Computed values

Crystal & Symmetry & Case & Theory & Remark & Result \\
\hline
6H-perovskite Ba3DyRu2O9 & - & - & r2SCAN and HSE06 & - & largest ω$_{LO}$ among the polar modes 737 cm⁻¹ \\
Sb$_2$S$_3$ (antimony trisulfide) & P$\bar{1}$ & calculated at 300 K & r2SCAN+rVV10 & - & frequency ω at which the normalized cumulative κ$_L$ reaches 50% 23 cm⁻¹; frequency ω at which the normalized cumulative κ$_L$ reaches 90% 97 cm⁻¹ \\
KCeF4 & Pnma & - & r2SCAN+U & - & square root of the per-axis mean-square displacement (MSD) of K at 298 K 0.122 Å; square root of the per-axis mean-square displacement (MSD) of Ce at 298 K 0.082 Å; square root of the per-axis mean-square displacement (MSD) of F at 298 K 0.110 Å \\
Sr$_6$TiO$_8$ & Fm$\bar{3}$m & - & DFT-HSE06 & - & electronic part of the relative permittivity (ε$_{el}$) 3.37; n 1.84; birefringence magnitude 0.000; normal-incidence reflectance below the band gap 0.087; α$_e$ 26.5 Å³ per formula unit \\
Gd$_6$MoO$_{12}$ & R$\bar{3}$ & - & DFT-r2SCAN & - & square root of the per-axis mean-square displacement (MSD) of Gd at 298 K 0.069 Å; square root of the per-axis mean-square displacement (MSD) of Mo at 298 K 0.060 Å; square root of the per-axis mean-square displacement (MSD) of O at 298 K 0.082 Å \\
Zn$_2$SiSe$_4$ & I$\bar{4}$2m & - & DFT-r2SCAN & - & E$_{form}$ -0.70 eV per atom \\
V2OF7 & Cm & - & r2SCAN+U+rVV10 and HSE06 & - & stiffness matrix element C$_{46}$ 1.1 GPa \\
Bi2O2Se & I4/mmm & holes & PBEsol on HSE06 bands with spin–orbit coupling & The mobility isn't shown to be converged with the carriers' mesh of wavevectors; Its two meshes differ by a factor of 1.5 or more, so the mobility and what follows from it may be far off; The power factor isn't converged with the carriers' mesh of wavevectors & effective density of states N$_{eff}$ at 300 K 20 ×10¹⁹ per cm³; calculated Seebeck coefficient S at 300 K and 1 × 10¹⁸ cm⁻³ 590 μV K⁻¹; highest model-predicted power factor (PF) at 300 K 11 μW/(cm K²); electronic part of the relative permittivity (ε$_{el}$) 10.9; highest phonon energy ħω_max 62 meV \\
Heusler Ni2ZrIn & Fm-3m & - & DFT-r2SCAN & - & square root of the per-axis mean-square displacement (MSD) of Ni at 0 K 0.050 Å; square root of the per-axis mean-square displacement (MSD) of Zr at 0 K 0.036 Å; square root of the per-axis mean-square displacement (MSD) of In at 0 K 0.035 Å \\
WRu$_3$ & P$\bar{6}$m2 & - & DFT-r2SCAN & - & square root of the per-axis mean-square displacement (MSD) of W at 298 K 0.060 Å; square root of the per-axis mean-square displacement (MSD) of Ru at 298 K 0.055 Å \\
HfSiSe (hafnium silicon selenide) & P4/nmm & - & PBEsol with spin–orbit coupling & - & dimensionless electron–phonon coupling (EPC) strength λ 0.14; proportion of the total e-ph coupling strength λ carried by the three lowest-lying branches 21 %; superconducting transition temperature 0.00 K; T$_c$^aniso 0.00 K; phonon-enhanced Sommerfeld coefficient 1.1 mJ/(K² mol of formula units); spin-summed Fermi-level DOS 0.14 per eV per atom \\
Ba2GaSnP & P2_1/m & - & r2SCAN+rVV10 & - & E$_{form}$ -0.94 eV per atom \\
BaCaSiS$_4$ & P2$_1$/m & valence-band holes & HSE06 with spin–orbit coupling & - & Seebeck coefficient S at T = 900 K and doping concentration 1e+18 cm⁻³ 719 μV K⁻¹; Seebeck coefficient S at T = 900 K and doping concentration 1e+19 cm⁻³ 521 μV K⁻¹; Seebeck coefficient S at T = 900 K and doping concentration 1e+20 cm⁻³ 325 μV K⁻¹; Seebeck coefficient S at T = 900 K and doping concentration 1e+21 cm⁻³ 142 μV K⁻¹ \\
Mn$_2$VF$_6$ & P4$_2$/mnm & - & r2SCAN+U and HSE06 & - & static k value 6.0 \\
ThCuPO & P4/nmm & - & DFT-r2SCAN & - & total DOS at the Fermi energy calculated with SOC 0.03 per eV per atom \\
ScMgPd$_2$ & P4/mmm & - & DFT-r2SCAN & - & highest phonon energy ħω_max 38 meV \\